LDA run on monoclinic RhRuTe4 in P21/c (remark: doubtful: it includes the strain energy of another functional's geometry) finished: ΔH_f = -0.4 eV per atom
HSE06 run on hexagonal Al3Ni2Ce in P6/mmm, point defect V(Ce)[0], 36-atom cell finished: mean density of states in a window of roughly ±0.4 eV centred on E_F = 0.609 states/eV per atom
r2SCAN run on V5Co8 in R-3m, (10-11) surface, 7.8 Å film (remark: doubtful) finished: E_vac − E_F = 4.3 eV
PBEsol run on cubic Cu3N, point defect Sc(Cu), 1 in 24 (remark: doubtful: the moment doesn't fit the electron count, so bands are partly filled on this k-mesh) finished: total spin moment m_s of the cell = 0.592 μB, maximum local spin moment = 0.071 μB
HSE06 run on Ti6FeGe2 in P-62m, neutral Ti vacancy (13-fold site), 27-atom cell finished: mean density of states in a window of roughly ±0.4 eV centred on E_F = 0.657 states/eV per atom
vdW-DF-C09 run on Y6SbP2Se3 in P-1 finished: mean density of states in a window of roughly ±0.4 eV centred on E_F = 0.328 states/eV per atom
MEAM (force field) run on tetragonal Ni8W in I4/mmm, (001) surface plane, 5.3 Å film finished: specific surface energy = 2.0 J/m2
PBEsol+SOC run on monoclinic PrLiO2 in P21/c, (010) surface plane, 6.0 Å film finished: E_vac − E_F = 2.0 eV